DFT results

adsorbed layer of CH3CH(CH2)CH3 on Al-terminated Ni2Al3(10-11), 1.21 nm² cell by r2SCAN+rVV10//rev-vdW-DF2 (remark: not checked against measurements; the surface itself rearranges; a forced packing, past saturation) -> mean formation energy per adsorbate (7.4 per nm², against CH4(g) and H2(g)) 4.12 eV
overlayer of Cl adatoms on the Al/Cu-terminated θ-phase CuAl2(101) surface, 1.41 nm² cell by r2SCAN+rVV10//rev-vdW-DF2 (remark: not checked against measurements) -> mean formation energy per adsorbate (0.7 per nm², against Cl2(g)) -2.68 eV, mean formation energy per adsorbate (2.8 per nm², against Cl2(g)) -2.67 eV, mean formation energy per adsorbate (4.3 per nm², against Cl2(g)) -2.66 eV, mean formation energy per adsorbate (5.7 per nm², against Cl2(g)) -2.54 eV
adlayer of RhCp on Rh(100), 1.16 nm² cell by RPBE//rev-vdW-DF2 (remark: not checked against measurements; at best metastable in rev-vdW-DF2; lies above a mixture of thinner and denser layers in rev-vdW-DF2) -> mean formation energy per adsorbate (4.3 per nm², against Rh(s), CH4(g) and H2(g)) 7.05 eV
an adlayer of PtCp on Pt(111), 1.69 nm² cell by optB88-vdW//rev-vdW-DF2 (remark: not checked against measurements) -> mean formation energy per adsorbate (0.6 per nm², against Pt(s), CH4(g) and H2(g)) 4.99 eV, mean formation energy per adsorbate (1.2 per nm², against Pt(s), CH4(g) and H2(g)) 5.10 eV, mean formation energy per adsorbate (2.4 per nm², against Pt(s), CH4(g) and H2(g)) 5.14 eV, mean formation energy per adsorbate (3.5 per nm², against Pt(s), CH4(g) and H2(g)) 5.31 eV, mean formation energy per adsorbate (4.1 per nm², against Pt(s), CH4(g) and H2(g)) 5.42 eV, mean formation energy per adsorbate (4.7 per nm², against Pt(s), CH4(g) and H2(g)) 5.59 eV